Calculated properties

Crystal; Space group; Case; Functional; Remark; Hf-177 isotropic HFCC [MHz]; ¹⁷⁷Hf anisotropic hyperfine parameter b (A∥ = a + 2b) [MHz]
monoclinic HfO2; P21/c; Hf-site vacancy (V_{Hf}), charge -1, spin 1/2, about C1 symmetry, nucleus: Hf with 7 O at 2.02 to 2.26 Å, 3.1 Å from the atom with the most spin; DD-PBE0 on HSE06 geometries; "the state is in doubt; the isotropic part lacks core polarization"; -5.12; 0.54